Q: What does r2SCAN give for Fe2Ni9Ir in P4/mmm?
A: The Fe–Ni nearest-neighbor distance is 2.48 angstrom, the minimum Ni–Ni interatomic distance is 2.48 angstrom and the Ni–Ir nearest-neighbor distance is 2.50 angstrom.

Task: estimate the r²SCAN+U+rVV10 result for Rb2TlMn2Cl7 in I4/mmm.
Answer: occupied Mn 3d band center relative to the valence band maximum -2.48 eV, number of 3p electrons per chlorine atom in filled states 5.7 and occupied Cl 3p band center relative to the valence band maximum -1.92 eV

Task: estimate the r2SCAN result for Li4PbPtO6 in C2.
Answer: calculated minimum direct band gap with spin-orbit coupling 2.23 eV

Q: What does r2SCAN give for NbPd5Cu2 in No. 139?
A: The elastic constant C11 is 277 GPa, the elastic constant C12 is 141 GPa, the elastic constant C13 is 164 GPa, the elastic constant C33 is 228 GPa, the elastic constant C44 is 99.3 GPa and the elastic constant C66 is 92.8 GPa.

Q: What does r2SCAN give for Cu2MnTi3Se8 in No. 166 (remark: metallic, and in good metals electrons carry most of the heat)?
A: The bulk-to-shear modulus ratio is 2.61, the speed of sound (longitudinal) is 4.58 km s⁻¹, the transverse wave speed c_T is 2.31 km s⁻¹, the Debye velocity is 2.59 km s⁻¹, the Debye temperature T_D is 280 K and the κ_min is 0.67 W/mK.

Task: estimate the r2SCAN result for Y2InGa3 in No. 69.
Answer: bulk resistivity times mean free path along the axis where the product is largest 22.2 ×10⁻¹⁶ Ω m²

Task: estimate the HSE06 result for NaTlP2O7 in No. 2.
Answer: calculated energy gap 3.55 eV

Task: estimate the r2SCAN result for LaIrGeO in No. 129.
Answer: Bader volume averaged over La sites 19.6 Å³, Bader volume averaged over Ir sites 21.6 Å³, Bader volume averaged over Ge sites 19.3 Å³ and Bader volume averaged over O sites 13.4 Å³